compound, system, functional, remark, energy of the initial state relative to the neutral site alone and H2S in the gas [eV], energy of the transition state relative to the neutral site alone and H2S in the gas [eV], energy of the final state relative to the neutral site alone and H2S in the gas [eV]
normal Si-Si bond near the interface between nitrided SiO₂ and Si(001), "1.2 Å into the Si from interface 1, total charge 0, reaction: Si-Si + H2S → Si-SH + H-Si", r²SCAN+rVV10, one path at one site in one model; not checked against measurements, -0.35, 1.44, 0.50